DFT results

Within r2SCAN, the Sc-Ni-Al compound ScNiAl in P63/mmc, #194 is found to have a formation energy of -0.57 eV per atom.